[PBE0] La(CO3)F [P-62m]: ΔHf = -2.86 eV atom⁻¹
[PBE] CoWN2 [P63/mmc]: ΔHf = -0.12 eV atom⁻¹